| formula | symmetry | system | theory | theoretical band gap [eV] |
|---|---|---|---|---|
| ordered Hf0.5Ti0.5W2N | P21/m, no. 11 | 2 + 2 superlattice | HSEsol | 0.00 |
| AlGaS2Te | Pmm2, no. 25 | 2 + 2 superlattice | r2SCAN meta-GGA | 2.62 |
| Hf3Zr3MnInBi | P-6, no. 174 | 1 + 1 superlattice | WC | 0.00 |
| CsRbAgCuTe2 | P3m1, no. 156 | 1 + 1 superlattice | vdW-DF-cx | 0.63 |
| anti-CdI2-type Ti2O | - | - | HSE06 hybrid DFT | 0.00 |
| Sr2Li2BiSbTe6 | Pm, no. 6 | 1 + 1 superlattice | TASK | 1.67 |
| HfTiSeTe3 | Pm | - | HSE06+D3(BJ) | 0.00 |
| TaNiPt | Amm2, no. 38 | 1 + 1 superlattice | r2SCAN meta-GGA | 0.00 |